L12 PtNi₃, Sc substituting for Ni, 1 in 24 | optPBE-vdW (remark: doubtful) | cell spin magnetic moment: 14.91 μB
CdIn2GeAs4 [I-42m], (100) surface, 6.0 Å film | HSE06 | electron affinity χ: 4.19 eV
Nb₄AlGeC₂ [P-6m2] | TPSS | mean density of states in a window of roughly ±0.4 eV centred on EF: 0.415 states/eV per atom
Ta₇WC₄ [Pm], Mo substituting for Ta (site 5 of 7), 1 in 14 | r2SCAN | substitution energy E_sub: 0.96 eV